According to DFT-r2SCAN, the (11-20) CoAuIn3 surface (P3m1) (9.0 Å film) has a mean NN distance of 2.659 Å, a separation of the film's two opposite outermost atomic planes of 7.130 Å and a shortest interatomic contact of 2.553 Å.

According to HISS, the (10-10) Mn3Cu4Ge2 surface (P-62m) (12.0 Å film) has a magnetization M of 1.39 μ_B/atom.

According to DFT-r2SCAN, Y5GeTe4 (I4/m) has a cell length a of 9.708 Å, a unit-cell parameter c of 6.094 Å, a density of 5.941 g/cm3, a mean NN distance of 2.940 Å and a shortest interatomic contact of 2.820 Å.

At the MACE-MPA-0 (machine-learned potential) level, CsRb2TcO4 (I-42m) shows a mean atomic volume of 23.2 Å3/atom.

According to DFT-r2SCAN, a (100) film of Ba2SrS3 (about 11 Å thick ({110} on the underlying cubic axes), with Pb for the outermost Ba) has a computed lowest direct band-gap energy E_dir of 1.467 eV.

According to r²SCAN+D3(BJ), the (100) surface of Mg2Zn3S4Se (I-4m2) (3.9 Å film) has a computed lowest direct band-gap energy E_dir of 3.277 eV.

At the DFT-HSE06 level, a sheet of SnPt3S2Se6 (remark: doubtful) shows an IP of 6.15 eV.

According to HLE17, a sheet of Sb6S4Se2Te3 (Cm) (2 layers) has a hole effective mass (harmonic mean over directions) of 0.864 mₑ.

According to DFT-PBEsol, the (10-10) Pd3Au3Ga2 surface (P-62m) (6.1 Å film) has a specific surface energy of 1.34 J m-2.

According to DFT-r2SCAN, a substitutional Ti impurity at the Sc site in Ba2Sc2O5 (P4/mmm) (1 in 8) (remark: doubtful) has a net spin magnetisation per cell of 0.185 μB and a largest local magnetic moment (spin contribution) of 0.016 μB.

At the DFT-r2SCAN level, the (11-20) Zr2PtPdGa2 surface (P-6m2) (6.7 Å film) shows a mean NN distance of 2.657 Å, a separation of the film's two opposite outermost atomic planes of 4.965 Å and a shortest interatomic contact of 2.531 Å.

At the DFT-HSE06 level, the (0001) CdSb2 surface (P-3m1) (21.9 Å film) shows a density of states N(E) averaged over approximately EF ± 0.2 eV of 0.480 states/eV per atom.